First-principles data

[DFT (r2SCAN)] orthorhombic PPdRh(101) surface in Pnma, orthorhombic, top layer Pd, then P: work function = 4.77 eV
[r²SCAN+rVV10 with HSE06 band edges] monoclinic (benzene)tricarbonylchromium in P21/m, monoclinic, F dopant on an O site, site 4f at 0.43 0.06 0.28, in equilibrium with the phases into which the crystal would decompose: formation energy with Fermi level at valence band top (charge +1) = 1.82 eV, formation energy with Fermi level at valence band top (charge 0) = 3.37 eV, formation energy with Fermi level at valence band top (charge -1) = 6.82 eV
[DD-RSH-CAM] orthorhombic hafnium zirconate in Cmmm, orthorhombic, La dopant on a Zr site (remark: further charges may be stable): emission width at 300 K (electron capture at charge 0) = 0.73 eV
[DFT (r2SCAN)] rhombohedral IrLu6O12 in R-3, rhombohedral, neutral O vacancy, site 18f at 0.03 0.22 0.4, O-rich: unrelaxed formation energy = 5.07 eV
[r²SCAN with HSE06 band edges] trigonal Mg2SSe in P3m1, trigonal, F dopant on a S site: unpaired electrons (charge +1) = 0.00, unpaired electrons (charge 0) = 1, unpaired electrons (charge -1) = 0.00
[hybrid DFT (HSE06)] hexagonal La2O9Si3(10-11) surface in P63/m, hexagonal, top layer SiO, then O, from the bulk band edges: electron affinity = 1.35 eV
[r²SCAN+rVV10] monoclinic AsAu2BaSb(100) surface in P21/m, monoclinic, top layer Sb, then BaAuAs: work function = 4.01 eV
[DFT (r2SCAN)] orthorhombic F3ISn2(010) surface in Cmcm, orthorhombic, top layer a half layer of I, then 2 Sn, from the bulk band edges: electron affinity = 3.24 eV
[r²SCAN with HSE06 band edges] m-hafnium dioxide, Er dopant on a Hf site: unpaired electrons outside 4f shells (charge +1) = 0.00, unpaired electrons outside 4f shells (charge 0) = 1, unpaired electrons outside 4f shells (charge -1) = 0.00
[r²SCAN with HSE06 band edges] hexagonal AgLa3S7Si in P63, hexagonal, Co dopant on a La site, in the growth that favours it most (remark: further charges may be stable): formation energy with Fermi level in mid gap = 1.91 eV
[r²SCAN+rVV10] LuAgP2S6 in P-31c: layer strain when freed = 0.0 %, layer spacing in the crystal = 6.48 Å, shortest contact between layers = 3.74 Å
[r²SCAN+rVV10] rhombohedral As3Y4 in R-3m, rhombohedral: volume = 26.7 Å³/atom
[r²SCAN with HSE06 band edges] α-Si3N4 in P31c, interstitial P, in the growth that favours it most (remark: further charges may be stable): formation energy with Fermi level at valence band top (charge -3) = 18.71 eV
[DFT (r2SCAN)] cubic Ba2GaO6Ta in Fm-3m, cubic, neutral Ba vacancy, Ba-rich: defect formation energy = 9.79 eV
[DD-RSH-CAM] cubic zirconium oxide sulfide, Al dopant on a Zr site (remark: further charges may be stable): transition level above valence band (0/-1) = 0.65 eV, transition level below conduction band (0/-1) = 3.19 eV
[r²SCAN+rVV10] monoclinic AlGaS3 in C2/m, monoclinic: computed layer band gap = 2.51 eV, computed layer least direct gap = 2.51 eV
[r²SCAN with HSE06 band edges] orthorhombic CuErS2 in Pnma, orthorhombic, P dopant on a S site, site 4c at 0.46 0.25 0.74, in the growth that favours it most: formation energy with Fermi level in mid gap = 1.00 eV
[DFT (r2SCAN)] D022 titanium trialuminide, neutral Al vacancy, site 2b at 0 0 0.5, Al-rich: defect formation energy = 2.56 eV
[r²SCAN+U] monoclinic Ag2Mn3O12V3 in C2/c, monoclinic: computed least direct gap = 0.35 eV
[DFT (r2SCAN)] cubic Ru2SiTi(100) surface in Fm-3m, cubic, top layer a half layer of Ru, then TiSi: outer atoms move out from slab middle (Ru) = -0.23 Å
[r²SCAN with HSE06 band edges] monoclinic GeO6S2 in P21/c, monoclinic, interstitial Cu atom, in the growth that favours it most: formation energy with Fermi level at valence band top (charge +2) = -2.42 eV, formation energy with Fermi level at valence band top (charge +1) = -1.15 eV, formation energy with Fermi level at valence band top (charge 0) = 3.42 eV, formation energy with Fermi level at valence band top (charge -1) = 6.98 eV
[DFT (r2SCAN)] tetragonal Al5ScTi2 in I4/mmm, tetragonal, neutral Al vacancy, site 2b at 0 0 0.5, Al-rich: unrelaxed formation energy = 1.89 eV, change of net moment = 0.0 μB
[hybrid DFT (HSE06)] CrN in Cmcm, (111) surface, ending in half a plane of Cr over N, from the bulk band edges: ionization energy = 4.93 eV
[DFT (r2SCAN)] orthorhombic CaO6W2(100) surface in Pmn21, orthorhombic, top layer a half layer of CaO2, then 2 O: work function = 2.97 eV
[r²SCAN with HSE06 band edges] triclinic B2O5Pb2 in P1, triclinic, Bi dopant on a Pb site, site 1a at 0.75 0.49 0.17 (remark: further charges may be stable): zero phonon line (hole capture at charge 0) = 2.91 eV, relaxation energy (hole capture at charge 0) = 1.38 eV, mean phonon energy (hole capture at charge 0) = 40 meV, classical barrier to nonradiative capture (hole capture at charge 0) = 0.43 eV, emission peak if radiative (hole capture at charge 0) = 1.54 eV, emission width at 300 K (hole capture at charge 0) = 0.69 eV
[r²SCAN with HSE06 band edges] ZrO2 in P42/nmc, N on O's site, in the growth that favours it most (remark: further charges may be stable): formation energy with Fermi level at valence band top (charge +3) = -4.31 eV, formation energy with Fermi level at valence band top (charge +1) = -0.40 eV, formation energy with Fermi level at valence band top (charge 0) = 2.61 eV, formation energy with Fermi level at valence band top (charge -1) = 4.24 eV
[hybrid DFT (HSE06)] cubic Hf3N4 in I-43d, Al on Hf's site: transition level above valence band (+1/-1) = 0.14 eV, transition level below conduction band (+1/-1) = 1.81 eV
[DFT (r2SCAN)] orthorhombic chromium monophosphide(001) surface in Pnma, orthorhombic, top layer P, then Cr: outer atoms move out from slab middle (P) = -0.04 Å
[r²SCAN+rVV10] orthorhombic PbSn3Te4(201) surface in Cmmm, orthorhombic, top layer PbSn3Te4, then PbSn3Te4, from the bulk band edges: ionization energy = 3.87 eV
[r²SCAN with HSE06 band edges] monoclinic Ag5S6Sr2Y in C2/m, monoclinic, Zr dopant on an Y site (remark: further charges may be stable): zero phonon line (hole capture at charge 0) = 1.56 eV, relaxation energy (hole capture at charge 0) = 0.38 eV, mean phonon energy (hole capture at charge 0) = 29 meV, lower bound on the Huang Rhys factor (hole capture at charge 0) = 13.0, classical barrier to nonradiative capture (hole capture at charge 0) = 0.91 eV, emission peak if radiative (hole capture at charge 0) = 1.18 eV
[r²SCAN with HSE06 band edges] cubic PRhSe in P213, cubic, Rh vacancy (remark: further charges may be stable): transition level above valence band (+3/+2) = 0.27 eV, transition level below conduction band (+3/+2) = 1.58 eV, transition level above valence band (+2/+1) = 0.42 eV, transition level below conduction band (+2/+1) = 1.43 eV, transition level above valence band (+1/0) = 0.57 eV, transition level below conduction band (+1/0) = 1.27 eV
[hybrid DFT (HSE06)] orthorhombic Ba3Cu2O5(001) surface in Immm, orthorhombic, top layer BaO, then CuO, from the bulk band edges: electron affinity = 0.98 eV